Computed values

Within RPBE on rescaled PBEsol geometries, the step along [010] on the (100) surface of Pt (Fm-3m) (unreconstructed, one layer high, from the vicinal (701) surface with terraces 13.7 Å wide) (remark: rough, as it depends on the slab's thickness; such dipoles came out smaller than the few measured ones) is found to have an electric dipole moment of one repeat length of step (positive for work function change ΔΦ < 0) of 0.166 D.

The B step (close-packed, with a triangular microfacet) on the (111) surface of Ni (Fm-3m) (unreconstructed, one layer high, from the vicinal (775) surface with terraces 13.4 Å wide) was studied in LDA on rescaled PBEsol geometries (remark: such dipoles came out smaller than the few measured ones), where its electric dipole moment of one repeat length of step (positive for work function change ΔΦ < 0) equals 0.167 D.